Formula & Case & Theory & Remark & Theoretical band center of the minority-spin Tl p states within the gap relative to E$_{VBM}$ [eV] & Theoretical E$_{min}$ − E$_{VBM}$ of the minority-spin Tl p in-gap band [eV] & Theoretical E$_{top}$ of the minority-spin Tl p gap level − E$_{VBM}$ [eV] & Occupancy of the minority-spin Tl p-like gap state [%] & Minority-spin Tl p gap-level weight on Tl [%] \\
\hline
cubic diamond (Fd-3m) with 1.56% substitution of C by Tl (dopant density 2.8×10²¹ cm⁻³) & periodic array of neutral dopants, at the undoped r2SCAN lattice, no spin-orbit coupling & HSE06 on r²SCAN geometries & not checked against measurements; the valence band edge is ill-defined & 1.32 & 0.88 & 1.58 & 71 & 28 \\
Tl-doped 3C-SiC (F-43m) with 3.12% of the C sites substituted (1.5×10²¹ cm⁻³) & periodic array of neutral dopants, at the undoped r2SCAN lattice, no spin-orbit coupling & TASK on r²SCAN geometries & not checked against measurements & 2.01 & 1.62 & 2.33 & 65 & 32 \\